First-principles data

We ran PBEsol on a neutral vacancy on the cesium sublattice in CsRbLi2Se2 in P4mm (48-atom cell, chemical potentials of the pure elements) and found that its energy of formation is 2.62 eV.
When a neutral vacancy on the tin sublattice (14-fold site) in AuSn3 in C2 (supercell size: 32 atoms, chemical potential limit: Sn-rich) is calculated with PET-OMat-S (machine-learned potential), the energy of formation is 0.56 eV.
We ran SevenNet-0 (machine-learned potential) on a neutral vacancy on the barium sublattice (site 1 of 2) in BaO2 in Cmce (supercell size: 24 atoms, chemical potential limit: O-rich) and found that its energy of formation is 0.19 eV.
We ran HSE06 on a neutral vacancy on the platinum sublattice in Zr2PtPdAl2 in P-6m2 (36-atom cell, chemical potentials of the pure elements) (remark: doubtful: it includes the strain energy of another functional's geometry) and found that its energy of formation is 3.51 eV.
When a neutral interstitial oxygen atom in Cd3Se2Te in I-4m2 (30-atom cell, chemical potentials of the pure elements) is calculated with r²SCAN+D4, the energy of formation is 0.04 eV.
When a neutral vacancy on the tantalum sublattice in TiTaNb in P3m1 (27-atom cell, chemical potentials of the pure elements) is calculated with r²SCAN+SOC (remark: doubtful: it includes the strain energy of another functional's geometry), the energy of formation is 2.52 eV.
We ran HSE06 on a neutral vacancy on the germanium sublattice (site 13 of 13) in SnGe13C2 in Cm (48-atom cell, chemical potentials of the pure elements) (remark: doubtful: it includes the strain energy of another functional's geometry) and found that its energy of formation is 0.75 eV.
When a neutral vacancy on the silicon sublattice (site 1 of 3) in Ca2Cu4Si3P in P4mm (30-atom cell, chemical potentials of the pure elements) is calculated with r2SCAN, the energy of formation is 2.01 eV.
We ran PET-OMat-S (machine-learned potential) on a neutral gallium-on-aluminum antisite defect in HfGaAl2 in I4/mmm (36-atom cell, chemical potentials of the pure elements) and found that its energy of formation is 0.01 eV.
We ran r²SCAN+SOC on a neutral vacancy on the barium sublattice in Ba2Pd4GaSb3 in P-4m2 (30-atom cell, chemical potentials of the pure elements) (remark: doubtful: it includes the strain energy of another functional's geometry) and found that its energy of formation is 3.90 eV.
We ran r2SCAN on a neutral Te vacancy (site 5 of 5) in Cd3Zn3STe5 in P1 (24-atom cell, from the pure elements) and found that its energy of formation is 2.77 eV.
We ran PET-OMat-S (machine-learned potential) on a neutral potassium-on-silver antisite defect in Rb2KAg3Sb2 in R-3m (32-atom cell, chemical potentials of the pure elements) and found that its energy of formation is 0.40 eV.
When a neutral yttrium-on-scandium antisite defect (site 2 of 2) in YSc3Al2N6 in P2/m (24-atom cell, chemical potentials of the pure elements) is calculated with HSE06 (remark: doubtful: it includes the strain energy of another functional's geometry), the energy of formation is 0.64 eV.
When a neutral vacancy on the tantalum sublattice in TaRu3B in Pm-3m (35-atom cell, chemical potentials of the pure elements) is calculated with HSE06 (remark: doubtful: it includes the strain energy of another functional's geometry), the energy of formation is 5.18 eV.
When a neutral vacancy on the selenium sublattice in stannite-type MgCu2SnSe4 (32-atom cell, chemical potentials of the pure elements) is calculated with PBEsol, the energy of formation is 1.54 eV.
We ran rVV10 on a neutral vacancy on the tellurium sublattice (next to 1 Mo and 2 V) in Mo3VS4Te4 in Imm2 (24-atom cell, chemical potentials of the pure elements) and found that its energy of formation is 1.93 eV.
We ran MACE-MPA-0 (machine-learned potential) on a neutral native zirconium interstitial in Zr2AuZn in I4/mmm (32-atom cell, chemical potentials of the pure elements) and found that its energy of formation is 2.59 eV.
We ran BEEF-vdW on a neutral native cobalt interstitial in CoAl2 in P4/mmm (supercell size: 24 atoms, chemical potential limit: Al-rich) and found that its energy of formation is 0.25 eV.
We ran PBEsol on a neutral vacancy on the scandium sublattice in MgScCo4B4 in P4/mmm (40-atom cell, chemical potentials of the pure elements) and found that its energy of formation is 4.58 eV.
When a neutral Cu-on-Al antisite in ScCu9Al2 in C2/m (36-atom cell, from the pure elements) is calculated with LDA (remark: doubtful: it includes the strain energy of another functional's geometry), the energy of formation is 0.94 eV.
When a neutral vacancy on the cesium sublattice in Cs2KCrBr6 in Fm-3m (30-atom cell, chemical potentials of the pure elements) is calculated with PBEsol, the energy of formation is 4.43 eV.
We ran MS-PBEl on a neutral Cd vacancy in RaCd2P2 in I4/mmm (25-atom cell, from the pure elements) and found that its energy of formation is 1.49 eV.
We ran r²SCAN+D3(BJ) on a neutral Se-on-In antisite (site 1 of 3) in a sheet of In7GaSe8 (32-atom cell, from the pure elements) (remark: doubtful: it includes the strain energy of another functional's geometry) and found that its energy of formation is 2.46 eV.
We ran MACE-MPA-0 (machine-learned potential) on a neutral vacancy on the titanium sublattice (site 1 of 4) in Ti8Al3 in C2/m (supercell size: 33 atoms, chemical potential limit: Al-rich) and found that its energy of formation is 1.73 eV.